First-principles data

At the optB88-vdW//r²SCAN+rVV10 level, the reaction Ru(PhEt)(Et-chd) → Ru(PhEt)* + Et-chd* (Ru(PhEt)(Et-chd) = (1-ethyl-1,4-cyclohexadiene)(ethylbenzene)ruthenium) at a full inhibitor layer of (dimethylamino)trimethylsilane (bound by SiMe3(NMe2) → SiC5H14N* + ½ H2; 1.9 per nm²) on bare Ru(0001) (1.57 nm² cell) (remark: not checked against measurements; a spectator ligand has slipped on or left its metal; the inhibitors move aside, over an unknown barrier) shows a reaction energy to the adsorbed products, relative to the separated reactants of -1.09 eV.
At the optB88-vdW//rev-vdW-DF2 level, the CH₃CH* + O* → CH₂CH* + OH* step on the (110) surface of Mo (remark: not checked against measurements) shows an energy of reaction with all species adsorbed separately of 0.49 eV.